DFT results

When the orthorhombic Ca2CdO3 (001) surface (space group Immm, #71) (10.0 Å thick) is calculated with DFT (LDA), the calculated smallest valence-to-conduction band gap at the same k-point is 1.576 eV.

When monoclinic ordered Sn0.5Ge0.5SSe (space group Cm, #8) is calculated with HSE06+D3, the calculated smallest valence-to-conduction band gap at the same k-point is 1.275 eV.

We ran optB86b-vdW on an isolated sheet of trigonal P2WO8 (space group P-3m1, #164) (thickness 1 layer) and found that its calculated smallest valence-to-conduction band gap at the same k-point is 1.722 eV.

We ran vdW-DF2 on rhombohedral K5AuP2 (space group R-3m, #166) and found that its calculated smallest valence-to-conduction band gap at the same k-point is 1.295 eV.

When the (100) surface of Al6PAs5 (space group C2) (6.0 Å film) is calculated with vdW-DF-cx, the calculated smallest valence-to-conduction band gap at the same k-point is 0.476 eV.

When rhombohedral KLi2AsBr6 (space group R-3, #148) is calculated with HSE03, the calculated smallest valence-to-conduction band gap at the same k-point is 3.891 eV.

We ran DFT (PBEsol) on the orthorhombic CaCuBi (010) surface (space group Pnma, #62) (11.5 Å thick) (remark: doubtful: the gap is so narrow that the bands may be crossed or inverted) and found that its calculated smallest valence-to-conduction band gap at the same k-point is 0.136 eV.

Measurements on bulk Se0.5Te0.5 (alloy, P3121) find an optical gap of 0.75 eV (approximate, nominal composition, optical absorption). When the orthorhombic TeSe (001) surface (space group P2_12_12_1, #19) (11.2 Å thick) is calculated with HSE12s, the calculated smallest valence-to-conduction band gap at the same k-point is 1.093 eV.